TiZrAs2 in R3m, neutral As-on-Zr antisite defect, 28-atom supercell, referenced to the pure elements by DFT (PBEsol) → formation energy E_f 3.10 eV
La2PtGa in P21/m, neutral Ga vacancy, 32-atom cell, from the pure elements by SevenNet-l3i5 (machine-learned potential) → formation energy E_f 1.07 eV